Within HSE, CrNaCs2F6(1 1 0) surface (space group Fm-3m, No. 225) (12.2 Å thick film) is found to have a surface energy of 0.35 J/m².
Within GGA-PBEsol, the (11-20) surface of V3Mo2 (space group R-3m) (4.2 Å film) is found to have a surface energy of 2.97 J/m².
Within PET-OMAD-S (machine-learned potential), ordered Ta0.5Nb0.5W(1 1 0) surface (space group P4/mmm, No. 123) (11.3 Å thick film) is found to have a surface energy of 2.97 J/m².
Within HSE, FeMnTa2(1 1 0) surface (space group P4/mmm, No. 123) (4.3 Å thick film) (remark: doubtful: it includes the strain energy of another functional's geometry) is found to have a surface energy of 2.37 J/m².
Within AM05, the (100) surface of YRh2As2 (space group P4/nmm) (6.2 Å film) (remark: doubtful: it includes the strain energy of another functional's geometry) is found to have a surface energy of 1.26 J/m².
Within GGA-PBEsol, Ni3Fr2S4(1 1 0) surface (space group Fmmm, No. 69) (10.1 Å thick film) is found to have a surface energy of 0.77 J/m².
Within GGA-PBEsol, GaNiPdBa(11-20) surface (space group R3m, No. 160) (8.6 Å thick film) is found to have a surface energy of 0.99 J/m².
Within GGA-PBEsol, FeRuLaP2(1 0 0) surface (space group I-4m2, No. 119) (5.9 Å thick film) is found to have a surface energy of 1.93 J/m².
Within r²SCAN+D3(BJ), B2 CsH(1 1 0) surface (15.8 Å thick film) (remark: doubtful: it includes the strain energy of another functional's geometry) is found to have a surface energy of 0.26 J/m².
Within HSE, Ga2MoTi3(1 1 0) surface (space group P4/mmm, No. 123) (11.3 Å thick film) (remark: doubtful: it includes the strain energy of another functional's geometry) is found to have a surface energy of 2.06 J/m².
Pt4B(0001) surface (space group R-3m, No. 166) (15.8 Å thick film) was studied in r²SCAN, where its surface energy equals 1.36 J/m².
Within GGA-PBEsol, Ni5Pt6P(0 0 1) surface (space group Immm, No. 71) (11.5 Å thick film) is found to have a surface energy of 2.26 J/m².
Within rev-vdW-DF2, Cu2Au3Pd3(1 0 0) surface (space group Immm, No. 71) (9.8 Å thick film) (remark: doubtful: it includes the strain energy of another functional's geometry) is found to have a surface energy of 1.72 J/m².
The (101) surface of Co2Ni (space group I41/amd) (10.3 Å film) was studied in GGA-PBEsol, where its surface energy equals 3.02 J/m².
Within EAM (force field), the (010) surface of Co2Pt2Cu (space group Imm2) (7.2 Å film) is found to have a surface energy of 2.35 J/m².
Within HSE, In2Au5Sb2(11-20) surface (space group P-3m1, No. 164) (6.1 Å thick film) (remark: doubtful: it includes the strain energy of another functional's geometry) is found to have a surface energy of 0.53 J/m².